MnAu<sub>3</sub> (Cmmm, orthorhombic) was studied in PW91 (remark: not the ground state), where its total magnetic moment per atom equals 1.06 μB/atom.

Within DFT-PBE, perovskite KNiF<sub>3</sub> (+1.5% biaxial strain in (001), no Poisson relaxation) (remark: not the ground state) is found to have a total magnetic moment per atom of 0.40 μB/atom.

hcp Co (P6<sub>3</sub>/mmc, hexagonal) was studied in optB88-vdW, where its total magnetic moment per atom equals 1.57 μB/atom. When it is measured, the saturation moment per atom is 1.72 μB (bulk).

Within DFT-PBEsol, Fe<sub>5</sub>SnN<sub>6</sub> (C2/m, monoclinic) is found to have a total magnetic moment per atom of 1.02 μB/atom.